A surface Al atom (bonded to 5 O, and to F of the adsorbate; 3.5 Å below the adsorbate-free surface's top heavy atom) beside reacted XeF2 (split into Xe (with no bond to the surface) and 2 × F (on Al)) on amorphous Al2O3 with 7.2 OH groups/nm² (adsorbate coverage of 0.90 per nm²) was studied in r2SCAN+rVV10 (remark: one small patch, and a learned potential made the glass; the surface is metastable, as it has a lower form; other products may be lower), where its length of the shortest aluminum–oxygen bond equals 1.78 Å, its max. Al-O bond distance equals 1.99 Å and its aluminum–fluorine bond distance to the adsorbate equals 2.12 Å.